| formula | space group | theory | result |
|---|---|---|---|
| Hf4Mn3Cu | Pmmm | DFT (r2SCAN) | Vzz at the Cu nucleus 0.68 ×10²¹ V/m²; EFG asymmetry parameter η at the Cu site 0.01; absolute value of eQV_zz/h at the copper nucleus 3.62 MHz; highest Cu NQR frequency 1.81 MHz |
| La3GaSb | P21/m | r2SCAN+rVV10 | atomic volume 32 Å^3/atom |
| Zr3NiPdAuAl3 | P-6 | DFT (r2SCAN) | enthalpy of formation -0.7 eV/atom |
| BaBe(AsO4)F | Cc | hybrid DFT (HSE06) | calculated smallest direct gap 6.89 eV; calculated Eg^SOC 6.67 eV |
| YScZn3 | C2/m | DFT (r2SCAN) | calculated E_gap 0.0 eV |
| Tl4HfTe4 | R-3 | r2SCAN+rVV10 | enthalpy of formation -0.6 eV/atom |
| Li2UMoO6 | P1 | r2SCAN+U | energy separation to the next valence band of the same spin 0.04 eV |
| LiFe(SeO4)2 | C2/m | r2SCAN+U shifted to the HSE06 gap | refractive index in the long-wavelength limit 1.86; ε∞ 3.45; index of refraction n for 589 nm light 1.91; birefringence Δn at long wavelengths 0.017; refractive-index anisotropy at 589 nm 0.018; Abbe number 23 |